Simulation summary

DFT-HSE06 predicts that TiTaC$_{2}$ in No. 160 (remark: without LO-TO splitting) has a highest optical phonon frequency at Γ of 745 cm^-1.
DFT-PBEsol gives Ca5Se4Te in I4/m (-3% biaxial strain in the (001) plane, other dimensions held) (remark: without LO-TO splitting) a highest optical phonon frequency at Γ of 244 cm^-1.